First-principles data

orthorhombic Y<sub>3</sub>TaS<sub>7</sub> (Cmcm, #63) by MACE-MPA-0 (machine-learned potential) → bulk modulus B<sub>0</sub> 77 GPa
trigonal CsPdO<sub>6</sub>I (P312, #149) by SevenNet-l3i5 (machine-learned potential) → bulk modulus B<sub>0</sub> 40 GPa
trigonal V<sub>2</sub>Ti<sub>4</sub>C<sub>3</sub>N<sub>3</sub> (P3m1, #156) by DFT (PBEsol) → bulk modulus B<sub>0</sub> 271 GPa
trigonal Fe<sub>3</sub>Co<sub>3</sub>Pd<sub>4</sub> (P3m1, #156) by MACE-MPA-0 (machine-learned potential) → bulk modulus B<sub>0</sub> 152 GPa
monoclinic K<sub>6</sub>H<sub>2</sub>ClF<sub>3</sub> (Cm, #8) by HSE06 hybrid DFT → bulk modulus B<sub>0</sub> 21 GPa
cubic VCd<sub>3</sub> (Pm-3m, #221), lattice parameters set to NbCd<sub>3</sub> values by r2SCAN meta-GGA → bulk modulus B<sub>0</sub> 76 GPa
tetragonal Sr<sub>4</sub>Sb<sub>2</sub>S (I4/mmm, #139) by vdW-DF2 → bulk modulus B<sub>0</sub> 32 GPa
orthorhombic TiNb<sub>2</sub>Mo<sub>9</sub> (Immm, #71) by DFT (PBEsol) → bulk modulus B<sub>0</sub> 250 GPa